[anisotropic Eliashberg theory in r2SCAN] AlB2 (aluminum boride) [P6/mmm], spin-orbit: if heavy: anisotropic Eliashberg Tc with the r2SCAN functional (incl. SOC correction, if any) = 4.2 K
[Meep, on r2SCAN+U with the gap of HSE06] YCu2O4 [I41/a]: wire-grid polarizer extinction ratio at 365 nm = 11.3 dB, optical transmission through the wire-grid polarizer (WGP) at 365 nm = 78 %